Calculated properties

| crystal | space group | functional | remark | ΔHf [eV/atom] |
|---|---|---|---|---|
| CaHfN₂ | I4₁/amd | AM05 | doubtful: it includes the strain energy of another functional's geometry | -1.7 |
| WNbS3Te | P3m1 | HSE06+D3(BJ) | - | -0.9 |
| SrPt₃Ag₂ | P6/mmm | vdW-DF-cx | - | -0.4 |
| ordered AlP₀.₂₅As₀.₇₅ | Pm | PBEsol+D3 | - | -0.5 |
| PrCoSi | P4/nmm | GGA-PBEsol | - | -0.7 |
| Ta₂Nb₂AsSb₃ | Pmm2 | GGA-PBEsol | - | -0.2 |
| K₄SiCN₄ | C2/m | PBEsol+D3(BJ) | doubtful: it includes the strain energy of another functional's geometry | -0.5 |
| Cd₃SeTe₂ | P6₃mc | r²SCAN+D4 | - | -0.6 |
| GaBi₃SeTe₅ | Pm | HSE06 | doubtful: it includes the strain energy of another functional's geometry | -0.3 |
| SrZnTeO₅ | C2/c | HSE06 | - | -1.8 |
| Pb₃CdSTe₃ | R3m | optB86b-vdW | doubtful: it includes the strain energy of another functional's geometry | -0.4 |
| ZnCd₂Al₃Bi₃Te₃ | Cm | r²SCAN+D3(BJ)-ATM | - | -0.2 |
| MgZnGe₂As₄ | Pc | rev-vdW-DF2 | doubtful: it includes the strain energy of another functional's geometry | -0.2 |
| Y₂ScInN₄ | Pmm2 | GGA-PBEsol | - | -1.4 |
| Ni2In-type Zr₂Al | - | SCAN+rVV10 | - | -0.4 |
| VNi | Cmmm | LDA | - | -0.2 |
| WMoCrC₃ | P6̄ | BLYP | doubtful: it includes the strain energy of another functional's geometry | -0.1 |
| Ti7Ir | Pm-3 | HSE06 | doubtful: it includes the strain energy of another functional's geometry | -0.1 |
| Pt₂CuAl | Fm3̄m | optPBE-vdW | - | -0.7 |
| Ti₆MoSn | Pm3̄ | HSE06 | - | -0.1 |
| BiSbNb2O8 | Cm | LDA | - | -2.5 |
| Cd₂NH | R3̄m | HSE06 | doubtful: it includes the strain energy of another functional's geometry | 0.6 |
| Hg₄SSeTe₂ | I4̄2m | r²SCAN+D3(BJ)-ATM | - | -0.2 |
| Sr₂Sc₂O₅ | C2/m | optB88-vdW | doubtful: it includes the strain energy of another functional's geometry | -3.5 |
| Mo₄IrPt₃ | Amm2 | r²SCAN | - | -0.4 |
| Cu₂Ni₄Sn₃Sb₃ | R32 | TPSS | doubtful: it includes the strain energy of another functional's geometry | -0.2 |
| Sn₃GeSi₂ | Imm2 | PET-OMAD-S (machine-learned potential) | - | 0.1 |
| WSn₂S₅Te | P3m1 | HSE06+D3(BJ) | - | -0.4 |
| RbLiZnS2 | C2/c | r²SCAN+SOC | - | -1.3 |
| Rb₂Mg₂H₄ClF | I4/mmm | LDA | - | -1.0 |
| GaGe₂Bi | I4̄2d | GGA-PBEsol | - | 0.1 |
| Zr₂TiAu | P4/mmm | LDA | - | -0.3 |